Calculated properties

- Ni3Al (trinickel aluminide) [Pm-3m, no. 221], Br_i defect, minimum-energy Br site, 6 Ni in the coordination shell, Ni dislodged from host lattice sites, Br2 as source gas: r²SCAN (remark: not checked against measurements; run without spin, though r2SCAN would give the crystal moments; the small cell strains the interstitial, raising its energy) solution energy (without zero-point energy) 5.79 eV, solution energy (with zero-point energy) 5.83 eV
- W2N (ditungsten nitride) [I41/amd, no. 141], Cr_i defect: optB86b-vdW on r²SCAN geometries (remark: not checked against measurements; the host's order may not be its lowest) solution energy (against bulk Cr) 5.09 eV